First-principles data

hexagonal Sc2SbSe (P-6m2), Sn substituting for Sb (Sn_Sb), sublattice concentration 1/12 by DFT-PBEsol → density of states within about 0.4 eV of the Fermi level 0.523 states/eV per atom